DFT results

RPBE//r2SCAN+rVV10 gives the reaction O-H* + Ti(NEtMe)4 → O-Ti(NEtMe)3* + HNEtMe (first ligand exchange) on low-cristobalite SiO2(101) carrying 4.9 single (Q³) SiOH groups per 100 Å² (simulation cell of area 1.63 nm²) (remark: not checked against measurements) an adsorption energy prior to reaction (negative values indicate binding) of 0.50 eV, a reaction energy from separated reactants to separated products of -0.59 eV, a final-state energy with the by-product desorbed, referenced to the isolated reactants (best site found) of -0.66 eV, a relative energy of the adsorbed product state before desorption (separated reactants = 0) of 0.50 eV and a desorption energy of the gas-phase product of -1.09 eV.

HSE06-D3(BJ)//r2SCAN+rVV10 predicts that the reaction N-H* + ZrCp(NMe2)3 → N-Zr(C5H5)(NMe2)2* + HNMe2 (first ligand exchange) on NH2/H-terminated Si(100)-(2×1) (one of each per dimer, all NH2 on the same side of the dimer row) (simulation cell of area 1.18 nm²) (remark: not checked against measurements) has an adsorption energy prior to reaction (negative values indicate binding) of -0.82 eV, a reaction energy from separated reactants to separated products of -0.79 eV, a relative energy of the adsorbed product state before desorption (separated reactants = 0) of -0.93 eV and a desorption energy of the gas-phase product of 0.14 eV.

RPBE//r2SCAN+rVV10 predicts that the reaction Ga(C2H5)3(g) → Ga(C2H5)2* + C2H5* (dissociative adsorption; the two halves go to the two atoms of one dimer) at whichever two nearby dimer atoms give the lowest path (bare Ge and bare Ge) on clean Ge(001)-(2×1) (surface supercell of 2.56 nm²) (remark: not checked against measurements) has an adsorption energy prior to reaction, negative for binding of 0.12 eV, a reaction energy relative to the separated reactants of -1.03 eV and an E(product, best site found) − E(separated reactants) of -0.82 eV.

RPBE//r2SCAN+rVV10 predicts that the reaction Ti(NMe2)4 → Ti(NMe2)3* + NMe2* (dissociative adsorption) on bare β-Si3N4(0001) (simulation cell of area 1.50 nm²) (remark: not checked against measurements) has an adsorption energy prior to reaction (negative values indicate binding) of -2.30 eV and an E_product − E_separated reactants at the lowest-energy site found of -1.97 eV.